Computed values

Formula	Space group	Method	Lattice parameter a [Å]	b [Å]	c lattice constant [Å]	Crystal density [g/cm3]	Average nearest-neighbour interatomic distance [Å]	∠(a, c) of the conventional cell [°]
monoclinic GeCN₂O	P2₁	PBEsol	4.968	4.384	5.011	4.480	1.511	119.1